Computed values

Calculations on N1 Ni8 (space group Fm3̄m) with DFT (r2SCAN) yield an enthalpy of formation of 0.1 eV/atom.

With WC, we obtain for Ag1 Cl6 K1 Sb1 (space group C2) (remark: doubtful: it includes the strain energy of another functional's geometry) an enthalpy of formation of -1.0 eV/atom.